Simulation summary

ZnAl₆As₄Se₄ (#121); HSE06; calculated energy band gap: 2.50 eV
Rb₂BeSiO₄ (#186); GW (G0W0@r²SCAN); calculated energy band gap: 6.68 eV
Sr₄PdSe₃ (#187); HSE06; calculated energy band gap: 0.34 eV
Li₆CaTe₄ (#137); HSE06; calculated energy band gap: 3.38 eV